Simulation summary

trigonal Zn2Ga3 [P-3m1] by r²SCAN → DOS at E_F 0.32 per eV per atom
triclinic C34H22N4O8 [P-1] by r2SCAN+rVV10 → average QTAIM charge of C 0.32 e, average QTAIM charge of H 0.20 e, average QTAIM charge of O -1.25 e, average QTAIM charge of N -1.34 e
triclinic KLi2PbF8 [P-1] by r²SCAN → effective hole mass along a direction 7° from the a axis 12 m0, hole mass along an axis tilted 3° from [01−1] 43 m0
monoclinic Hf2Nb4C3P3 [C2/c] by r²SCAN → centroid of the occupied P 3p PDOS (E_F = 0) -3.94 eV
RbGe3TaO9 [P-6c2] by HSE06 → calculated energy band gap 5.53 eV
rhombohedral Y3Ag3ZrSe8 [R-3m] by r2SCAN+rVV10 → calculated direct gap E_g^dir 1.43 eV
Tl2BiF5 [Immm] by r²SCAN → energy separation between the two highest valence bands 0.23 eV
tetragonal Co2RhAl3 [P4/mmm] by r²SCAN → G-modulus 126 GPa, Young's modulus of elasticity 311 GPa, Poisson coefficient 0.23, crystallographic density D_x 6.95 g cm⁻³, bulk modulus 193 GPa, universal anisotropy index A^U 0.14
orthorhombic SrTaO2N (strontium tantalum oxynitride) [Pmc2_1] by r²SCAN → conduction-band density-of-states effective mass 0.70 m0, effective DOS N_c (T = 300 K) 1.5e+19 cm⁻³, energy of the next conduction band above the lowest one 0.29 eV, effective hole mass 0.85 m0, valence band DOS mass 2.2 m0, valence-band effective DOS at room temperature 8.1e+19 cm⁻³
trigonal ordered Hf0.75Zr0.25Sb0.5As0.5 [P3m1] by r²SCAN → Hf–As nearest-neighbor distance 2.65 Å, Zr–As nearest-neighbor distance 2.68 Å, Hf–Sb nearest-neighbor distance 2.93 Å
orthorhombic NbPd2Ge3 [Pmc2_1] by r²SCAN → Nb 4d PDOS per atom integrated over occupied states 4.5, centroid of the occupied Nb 4d PDOS (E_F = 0) -2.25 eV, Pd 4d PDOS per atom integrated over occupied states 9.2, centroid of the occupied Pd 4d PDOS (E_F = 0) -3.58 eV, Ge 4s PDOS per atom integrated over occupied states 1.4, centroid of the occupied Ge 4s PDOS (E_F = 0) -8.70 eV
monoclinic CuCdGe2O6 [C2/c] by r2SCAN+U → site-resolved magnetic moment (Cu) 0.71 μB
orthorhombic SrPbHf2O6 [Imm2] by r2SCAN shifted to the HSE06 gap → direct-transition absorption onset at α = 1 × 10⁴ cm⁻¹ 4.83 eV, calculated onset–gap separation (E_onset − E_gap) 0.19 eV, direct-transition absorption onset at α = 10 × 10⁴ cm⁻¹ 5.02 eV, α_direct at λ = 589 nm 0.00 per μm, ideal solar conversion efficiency of a 0.5 micron thick PV cell without phonon-assisted absorption 0.0 %
BaMgNiGa2 [P4/mmm] by r²SCAN → DOS at E_F 0.35 per eV per atom
monoclinic Sn4SiSe6 [Cc] by r2SCAN+rVV10 → Sn 5s PDOS per atom integrated over occupied states 1.9, occupied Sn 5s band centre relative to the VBM -5.91 eV, Sn 5p PDOS per atom integrated over occupied states 1.8, Si 3p PDOS per atom integrated over occupied states 2.3, Se 4p PDOS per atom integrated over occupied states 4.5, occupied Se 4p band centre relative to the VBM -3.02 eV
L12 PuPt3 by r²SCAN → site-resolved magnetic moment (Pu) 4.34 μB, site-resolved magnetic moment (Pt) -0.07 μB
Mn5Cr(PO4)6 [P1] by r2SCAN+U → P–O nearest-neighbor distance 1.50 Å, Mn–O nearest-neighbor distance 1.82 Å, Cr–O nearest-neighbor distance 1.93 Å
orthorhombic LiRh3 [Imm2] by r²SCAN → 400–700 nm absorption cross section per volume of a sphere in water in the small-particle limit 8.6 μm²/μm³, 700–1350 nm absorption cross section per volume of a sphere in water in the small-particle limit 2.4 μm²/μm³
LaRh2IrGa4 [R-3m] by r²SCAN → La 5d PDOS per atom integrated over occupied states 2.1, centroid of the occupied La 5d PDOS (E_F = 0) -1.94 eV, La 4f PDOS per atom integrated over occupied states 0.1, centroid of the occupied La 4f PDOS (E_F = 0) -1.53 eV, Rh 4d PDOS per atom integrated over occupied states 8.4, centroid of the occupied Rh 4d PDOS (E_F = 0) -2.61 eV
orthorhombic La3SbP2 [Immm] by r2SCAN+rVV10 → ρλ along the worst axis 328 ×10⁻¹⁶ Ω m²
Li2NiP4O12 [Cc] by r2SCAN+U → average Bader volume of Li 3.4 Å³, average Bader volume of Ni 8.8 Å³, average Bader volume of P 2.9 Å³, average Bader volume of O 15.9 Å³
trigonal ordered Cd0.5Zn0.5Te [P3m1] by r2SCAN shifted to the HSE06 gap + SOC → refractive index in the long-wavelength limit 2.69, ε_inf 7.25, real part of the complex refractive index at 589 nm 2.96, long-wavelength Δn 0.047, birefringence Δn at 589 nm 0.089, direct-transition absorption onset at α = 1 × 10⁴ cm⁻¹ 1.58 eV
orthorhombic ordered KI0.75Cl0.25 [Cmmm] by HSE06 → calculated direct gap E_g^dir 4.86 eV, calculated E_g (with SOC) 4.57 eV, calculated min. direct gap (incl. SOC) 4.57 eV
La6CoRhIr2 [R3] by r²SCAN → average Bader volume of La 27.7 Å³, average Bader volume of Co 25.8 Å³, average Bader volume of Rh 31.1 Å³, average Bader volume of Ir 33.7 Å³